When Sr_Hf-N_O in o-HfO2 (Pca21) (charge 0, spin 1/2, on the O site with 3 Hf at a mean 2.10 Å, about C1 symmetry, nucleus: Hf with 6 O at 1.99 to 2.25 Å and 1 N at 2.16 Å, 2.16 Å from the atom with the most spin) is calculated with PBEsol on HSE06 geometries (remark: the electron may be partly the host's own), the spin-up minus spin-down electron count in the atom's Voronoi cell is -0.007 electrons.